{"formula": "free-standing monolayer h-BN with a four-atom hole (one N and its three neighbours) whose 6 rim atoms are O-substituted, plus one adsorbed Ru atom", "xc": "RPBE on r2SCAN+rVV10 geometries", "remark": "the same calculation in r2SCAN+rVV10 missed its lab check", "binding energy (at its deepest site, against the free atom, positive if bound) [eV]": 0.24, "energy relative to an adatom on the pristine sheet (at its deepest site) [eV]": 0.10}
{"formula": "single Ta atom on freestanding 1H-WS2 monolayer with two adjacent S vacancies in the top S layer", "xc": "r2SCAN+rVV10", "remark": "this method missed its lab check", "binding energy (at its deepest site, against the free atom, positive if bound) [eV]": 6.71, "energy relative to bulk Ta (at its deepest site) [eV]": 1.60, "energy relative to an adatom on the pristine sheet (at its deepest site) [eV]": -4.36}
{"formula": "single carbon atom on a suspended single-layer 1H-WS2 membrane with one sulfur atom missing from its upper side", "xc": "RPBE-D3(0) on r2SCAN+rVV10 geometries", "remark": "barely checked against measurements", "binding energy (at its deepest site, against the free atom, positive if bound) [eV]": 6.84}
{"formula": "cubic copper (Cu)", "sg": "Fm-3m, no. 225", "case": "pair of substitutional silicon (replacing copper) and interstitial carbon atoms, supercell: 108 sites, separation: 1.84 Å, shared host neighbors: none, Cu neighbors of C: 5", "xc": "PBEsol on rescaled r2SCAN geometries", "remark": "not checked against measurements", "binding energy (positive if they attract) [eV]": 0.066}